Calculations on orthorhombic Ti₃VRu₂Si₄ (titanium vanadium ruthenium silicide) (Amm2) (+3% uniaxial strain parallel to [010]) with GGA-PBEsol yield a density of states N(E) averaged over approximately EF ± 0.2 eV of 0.838 states/eV per atom, a largest local magnetic moment (spin contribution) of 0.000 μB, a strain energy Es of 10.33 meV/atom and a tension-positive uniaxial stress of 7.425 GPa.